PBE predicts that wurtzite ZnS in P63mc (+2.4% shear strain between [11-20] and [1-100]) has a lowest optical-branch frequency at the BZ center (negative for an imaginary mode) of 68.05 cm-1.